ordered InSb$_{0.5}$As$_{0.5}$ (space group P-6m2); AM05 (remark: doubtful: it includes the strain energy of another functional's geometry); formation energy 0.0 eV per atom
HgCd$_{2}$S$_{2}$Se (space group R3m); vdW-DF-cx (remark: doubtful: it includes the strain energy of another functional's geometry); formation energy -0.6 eV per atom
Ga2Al2Te5Se (space group P1); HSE06; formation energy -0.5 eV per atom
Ba$_{5}$Si (space group P4/mmm); TPSS (remark: doubtful: it includes the strain energy of another functional's geometry); formation energy -0.1 eV per atom
MgHgZn$_{3}$Se$_{5}$ (space group Imm2); HSE06; formation energy -0.9 eV per atom
K$_{2}$CrCl$_{2}$Br$_{2}$ (space group I4/mmm); PET-OMat-S (machine-learned potential); formation energy -1.6 eV per atom
TaSn$_{2}$Pt$_{2}$Se$_{10}$ (space group C2/m); rev-vdW-DF2; formation energy -0.4 eV per atom
Ag2ClI (space group P3m1); PBEsol; formation energy -0.4 eV per atom